Simulation summary

a free film of α (corundum, R-3c) Ga2O3 (Δμ$_{w}$ = -1.0 eV relative to an isolated H2O molecule at 0 K, surface and bulk energies only) was studied in LDA on r2SCAN+rVV10 geometries (remark: the same calculation in r2SCAN+rVV10 missed its lab check; probably wrong, as the bulk phases come out in the wrong order), where its thickness above which it is more stable than the β (C2/m) phase (at that phase's density) equals 11 nm.